First-principles data

* BaAu2AsSe4 (I222): r2SCAN+rVV10 bulk modulus 33 GPa
* BaSi7P10 (P1): r2SCAN meta-GGA bulk modulus 59 GPa